Calculations on zinc (space group P-3m1) with PBEsol yield a calculated density of 7.66 g/cm3 and a N(EF) of 0.27 per eV per atom. In experiments on Zn (P63/mmc), the density is 7130 kg/m³ (293 K).

Calculations on rubidium hexachlorostannate (space group Fm-3m) with r²SCAN+rVV10, averaged at 300 K yield a mean hole effective mass mh* of 2.01 mₑ.

Calculations on SrPtP (space group P-6m2) with r2SCAN yield a magnetic moment per atom of 0.00 Bohr magnetons per atom.

With RPBE, we obtain for Pt-covered Ru(0001) strained by −2% at a temperature of 330 °C and a pressure of 10000 Pa a lowest energy of exchange with the subsurface layer of 1.01 eV, an O + H reaction barrier of 0.70 eV and a barrier to reaction between OH and H of 0.29 eV.

Calculations on UIr2Si2 (space group I4/mmm) with r2SCAN yield an enthalpy of formation of -0.98 eV atom⁻¹.

With r²SCAN, against HSE06's band edges, we obtain for a N dopant on an O site in hexagonal InGaO3 (space group P63/mmc) a depth of the defect's deepest level from the nearer band edge of 0.92 eV, a donor ionization energy ΔED from the conduction band edge of 2.36 eV and an acceptor transition level relative to the valence band maximum of 2.82 eV.

With r2SCAN, we obtain for BaY2BeO5(213) surface (space group I4/mcm) a surface energy per unit area of 1.15 J/m^2.

With r2SCAN, we obtain for BaMo(PO4)2 (space group C2/m) a magnetic moment per atom of 0.00 Bohr magnetons per atom.